Within DFT-r2SCAN, Chevrel phase CdMo₆S₈ is found to have a DOS near E_F (about ±0.4 eV) of 0.541 states/eV per atom.

cubic RuCaSr₂O₆ (Fm3̄m) was studied in OFR2 (remark: not the ground state), where its DOS near E_F (about ±0.4 eV) equals 0.341 states/eV per atom, its near-E_F spin polarization equals 74.34 % and its maximum site-projected spin moment equals 1.293 μ_B.

Ca3Pt2Ga9 (C2/m) was studied in HSE12s, where its DOS near E_F (about ±0.4 eV) equals 0.264 states/eV per atom.

BaMoWO6 (P312) was studied in vdW-DF-C09, where its DOS near E_F (about ±0.4 eV) equals 0.381 states/eV per atom, its near-E_F spin polarization equals 76.78 % and its maximum site-projected spin moment equals 1.392 μ_B.

Within DFT-PBEsol, neutral nitrogen at an interstitial site (Nᵢ) in tetragonal VNbB (I4/mmm) (30 atoms per supercell) is found to have a DOS near E_F (about ±0.4 eV) of 0.408 states/eV per atom.

cubic FeIn₁₅Pt₈ (F4̄3m) was studied in DFT-r2SCAN, where its DOS near E_F (about ±0.4 eV) equals 0.436 states/eV per atom, its near-E_F spin polarization equals -14.31 % and its maximum site-projected spin moment equals 3.440 μ_B.

An iron atom occupying a copper lattice site (FeCu) in tetragonal Cu₄Nb₄TaSi₄ (I4/m) (substituted fraction x = 1/8) was studied in DFT (LDA), where its DOS near E_F (about ±0.4 eV) equals 0.441 states/eV per atom, its near-E_F spin polarization equals -14.75 %, its total spin magnetic moment of the cell equals 2.163 μ_B and its maximum site-projected spin moment equals 1.828 μ_B.

N substituting for O (next to 2 Ru) in RuWO5 (Pmma) (1 in 20) was studied in HSEsol (remark: doubtful: the average over energy may be far from the value at the Fermi level itself, and can even change the other way), where its DOS near E_F (about ±0.4 eV) equals 0.133 states/eV per atom.

Au substituting for Ru in Sc4RuZnGa2 (R-3m) (1 in 4) was studied in DFT (LDA), where its DOS near E_F (about ±0.4 eV) equals 0.529 states/eV per atom.

Within DFT-r2SCAN, a nickel atom occupying a hafnium lattice site (NiHf) in AlB2-type hafnium diboride (P6/mmm) (substituted fraction x = 1/8) is found to have a DOS near E_F (about ±0.4 eV) of 0.188 states/eV per atom.

Within MVS, the neutral phosphorus vacancy (VP) (next to 6 Ir and 3 Mg) in trigonal IrMgP (P31m) (27 atoms per supercell) is found to have a DOS near E_F (about ±0.4 eV) of 0.227 states/eV per atom.

monoclinic Pd₂TeSeI₄ (Pm) was studied in DFT (LDA), where its DOS near E_F (about ±0.4 eV) equals 0.291 states/eV per atom.